Calculated properties

Compound  Symmetry  Functional  Remark  Formation energy [eV per atom]
CsHg2  Imma  DFT-LDA  -  -0.30
KHBrI  #6  r²SCAN  -  -1.07
KAlC2O6  #148  DFT-LDA  -  -2.25
HgCrF6  R-3  r2SCAN+rVV10  -  -2.34
Mg6CuAg  #139  GGA-PBEsol  -  -0.06
BePbS2  #12  PET-OMAD-S (machine-learned potential)  -  -0.51
CsRb4I4Cl  #71  r²SCAN  -  -1.92
MgOsO4  #30  r²SCAN  doubtful  -1.70